First-principles data

Crystal & Space group & System & experiment & Theory & Remark & Result \\
\hline
AgSr$_{2}$O$_{2}$I & R$\bar{3}$m & - & - & SOGGA & - & static dielectric constant 8.0 \\
NbGaBa$_{2}$O$_{6}$ & P4/mmm & - & - & MACE-MPA-0 (machine-learned potential) & - & volume 13.9 Å³/atom \\
ordered Ta$_{1.5}$Nb$_{0.5}$O$_{5}$ & P1 & -1.5% axial strain in the [100] direction & - & DFT-r2SCAN & - & longest distance from O to its first shell of neighbours 2.196 Å; mean transverse strain 0.414 % \\
Cu4Co8Sn3Si & R-3m & - & - & DFT-r2SCAN & doubtful & volume 12.4 Å³/atom \\
GeO2 & C2/m & - & GeO2 (rutile, P42/mnm): band gap 4.6 eV & DD-RSH-CAM+SOC & - & computed band gap 9.44 eV \\
TiAgLaO$_{4}$ & P4/nmm & - & - & DFT-PBEsol & - & electron effective mass 0.64 m_e \\
BaCa3Te4 & Cmmm & - & - & DFT-HSE06 & - & elastic Debye temperature 224.6 K \\
ordered CdSe$_{0.5}$Te$_{0.5}$ & Amm2 & - & - & r2SCAN+rVV10 & - & density of states within about 0.2 eV of the Fermi level 0.174 states/eV per atom; mean Fermi velocity 4.352 10⁵ m/s \\
PdCo$_{2}$Fe$_{2}$Ni$_{2}$ & Cm & ordered R3m structure with 0% unlike-atom pairs & - & EAM (force field) & - & energy relative to the Pm order with 46% unlike pairs -8.100 meV/atom \\
LaPtGaO6 & P312 & - & - & MS2 & doubtful: it includes the strain energy of another functional's geometry & formation energy -1.72 eV/atom \\
Zr2Si & I4/mmm & - & - & HISS & - & density of states within about 0.2 eV of the Fermi level 0.481 states/eV per atom \\
Ru6Al4CuNi & P3m1 & - & - & HISS & - & computed band gap 0.00 eV \\